First-principles data

With DFT (r2SCAN), we obtain for rhombohedral ZrHf2BaN4 [R-3m, #166] a volume of 14 Å³ per atom.